r²SCAN gives Cs2BiClF4 [P4/mmm] a net magnetic moment μ of 0.00 μB/atom.
HSE06 predicts that NaAuF2 [R-3m] has an average volume per atom of 16.0 A^3/atom.
r²SCAN predicts that EuB2O3F2 [P31m] has a theoretical energy band gap of 2.38 eV.
r2SCAN+rVV10 gives Rb2PdI3Cl [Amm2] a net magnetic moment μ of 0.00 μB/atom.
PBEsol gives NaAgF4 [I4/mcm] a formation enthalpy of -1.70 eV/atom.
PBE0 predicts that LiPbGaF6 [P-31c] has a formation enthalpy of -2.78 eV/atom.
r2SCAN+U gives NiFe2Cl8 [C2/m] a max. atomic moment of 4.03 Bohr magnetons, a volume magnetization μ_0M of 0.00 T and an E(lowest non-FM order) − E(FM) of -9 meV per magnetic atom.
r2SCAN+rVV10 gives Be2As2O7 [Pm] a net magnetic moment μ of 0.00 μB/atom.
AFQMC on the volume (against r2SCAN+rVV10) gives Cs2TiF6 [P-3m1] a relative change in cell volume on going from DFT to auxiliary-field QMC of 0.6 %.
r2SCAN+rVV10 gives Ta3NiSe [P4/nmm] a minimum plasma frequency over all directions of 1.07 eV, a maximum directional plasma frequency ω_p,max of 3.90 eV, a square root of the Fermi-surface average of v_F² of 3.72 10⁵ m/s, a resistivity scaling figure of merit ρ_0 × λ of 18.5 10⁻¹⁶ Ω m², a resistivity times electron mean free path along the axis where the product is smallest of 12.9 10⁻¹⁶ Ω m² and a highest ρλ among the transport axes of 152.1 10⁻¹⁶ Ω m².
HSE06 gives LiTaO2F2 [I-4m2] a theoretical energy band gap of 3.96 eV.
HSE06 predicts that BaLa2S4 [I-42d] has a theoretical energy band gap of 3.01 eV.
PBE gives La3Cr2N6 [I4/mmm] (spin polarization neglected) a crystallographic density D_x of 6.78 g/cc, a cohesive energy (E_coh) of 5.80 eV/atom and a DOS(E_F) of 0.64 per eV per atom.
DD-r2SCANH with spin-orbit coupling gives ZrSiO4 [I41/amd] a theoretical energy band gap of 7.76 eV. When it is measured, the band gap is 6.5 eV (body-centred tetragonal, approximate).
r2SCAN+rVV10 gives Cs3CuS2 [R-3c] an average volume per atom of 37.9 A^3/atom.
r2SCAN+rVV10 predicts that SiAs2 [P-42m] has a crystallographic density D_x of 4.50 g/cc, a formation energy with respect to competing phases of 132 meV/atom, a cohesive energy (E_coh) of 3.62 eV/atom and a DOS(E_F) of 0.24 per eV per atom. As measured, SiAs2 (Pbam) has a density of 4.3 g/cm³.